C4H8AsOPS2 in P-1 was studied in r2SCAN+rVV10, where its EFG tensor eigenvalue V_zz for O equals 8.69 ×10²¹ V/m², its η_Q(O) equals 0.26, its modulus of the oxygen nuclear quadrupole coupling e²Qq/h equals 5.38 MHz and its frequency of the uppermost O NQR line equals 1.59 MHz.
Within r2SCAN+U shifted to the HSE06 gap, TiMnSr4O8 in Cmmm is found to have a long-wavelength refractive index of 2.10, a high-frequency dielectric constant of 4.42, a real refractive index (589 nm) of 2.18, a long-wavelength birefringence of 0.034, an optical anisotropy Δn (589 nm) of 0.035 and a ν_d of 19.
KAgCl2 in P21/c was studied in r2SCAN+rVV10, where its conduction-band density-of-states effective mass equals 0.48 m_0, its effective density of states for electrons at T = 300 K equals 8.4e+18 cm⁻³, its energy difference between the first and second conduction bands equals 2.05 eV, its hole effective mass equals 3.3 m_0, its valence band DOS mass equals 3.4 m_0 and its VB effective density of states at 300 K equals 1.5e+20 cm⁻³.
BaSr2BiO6 in P21/c was studied in r2SCAN, where its nearest-neighbour bond length d(Bi–O) equals 2.08 Å, its nearest-neighbour bond length d(Sr–O) equals 2.50 Å and its nearest-neighbour bond length d(Ba–O) equals 2.54 Å.